Calculated properties

| compound | symmetry | functional | ΔHf [eV per atom] |
|---|---|---|---|
| Pt3Se2I2 | R3m, no. 160 | PBE | -0.13 |
| GaGeSe | P-3m1 | optB86b-vdW | -0.36 |